| Compound | Space group | Case | Method | Remark | Result |
|---|---|---|---|---|---|
| Si3CGe2 (100) surface | I-4m2 | 7.2 Å thick film | DFT (PBE) | - | electronic density of states near the Fermi level (within about 0.2 eV) 0.241 states/eV per atom |
| Heusler MnNi2Sb (110) surface | Fm-3m | 4.2 Å thick film | DFT (PBEsol) | - | electronic density of states near the Fermi level (within about 0.2 eV) 0.768 states/eV per atom; spin polarization ratio near the Fermi energy -18.12 %; largest local spin magnetic moment μ_spin 3.793 μB |
| CrB-type YGe | Cmcm | (010) surface, 10.8 Å film | DFT (PBE) | - | electronic density of states near the Fermi level (within about 0.2 eV) 0.569 states/eV per atom |
| VS2 | P-3m1 | sheet, 2 layers | LDA (VWN) | - | electronic density of states near the Fermi level (within about 0.2 eV) 0.689 states/eV per atom |
| Fe | Fm-3m | (001) surface, 7.3 Å film | DFT (PBEsol) | - | electronic density of states near the Fermi level (within about 0.2 eV) 1.411 states/eV per atom; spin polarization ratio near the Fermi energy 2.56 %; largest local spin magnetic moment μ_spin 2.382 μB |
| FeNiB2 | Pmn21 | (100) surface, 9.2 Å film | RPBE | doubtful | electronic density of states near the Fermi level (within about 0.2 eV) 0.432 states/eV per atom |
| CoFe | Pm-3m | (110) surface, 5.9 Å film | DFT (PBEsol) | - | electronic density of states near the Fermi level (within about 0.2 eV) 0.767 states/eV per atom; spin polarization ratio near the Fermi energy -53.05 %; largest local spin magnetic moment μ_spin 2.801 μB |
| HfVSe4 | P2/m | sheet, 1 monolayer | r²SCAN+rVV10 | - | electronic density of states near the Fermi level (within about 0.2 eV) 0.291 states/eV per atom; spin polarization ratio near the Fermi energy 66.24 %; largest local spin magnetic moment μ_spin 1.459 μB |
| ZrTiN2 | P4/mmm | (110) surface, 8.8 Å film | DFT-LDA | - | electronic density of states near the Fermi level (within about 0.2 eV) 0.432 states/eV per atom |
| GaAlPSb | R3m | - | rSCAN | - | electronic density of states near the Fermi level (within about 0.2 eV) 0.020 states/eV per atom |
| CoPdNi | - | (11-20) film, approx. thickness 8 Å, Pt instead of the outermost Pd | DFT-LDA | - | electronic density of states near the Fermi level (within about 0.2 eV) 1.377 states/eV per atom; spin polarization ratio near the Fermi energy -68.17 %; largest local spin magnetic moment μ_spin 1.931 μB |
| CeFeSi | - | (100) film, ≈8-Å-thick layer with the outermost Si substituted by Sn, indices in the ordered crystal's lattice basis | DFT (PBEsol) | doubtful: the average over energy may be far from the value at the Fermi level itself, and can even change the other way | electronic density of states near the Fermi level (within about 0.2 eV) 1.232 states/eV per atom |
| bcc elemental chromium (111) surface | - | 4.9 Å thick film | DFT (PBEsol) | - | electronic density of states near the Fermi level (within about 0.2 eV) 1.311 states/eV per atom |
| NbPSe | Immm | (001) surface, 18.6 Å film | DFT (r2SCAN) | - | electronic density of states near the Fermi level (within about 0.2 eV) 0.421 states/eV per atom |
| triiron silicide (111) surface | Pm-3m | 6.2 Å thick film | DFT (PBE) | doubtful | electronic density of states near the Fermi level (within about 0.2 eV) 0.665 states/eV per atom; spin polarization ratio near the Fermi energy -14.54 % |
| niobium(IV) oxide | P6_3/mmc | sheet, 2-layer | LDA (VWN) | - | electronic density of states near the Fermi level (within about 0.2 eV) 0.736 states/eV per atom |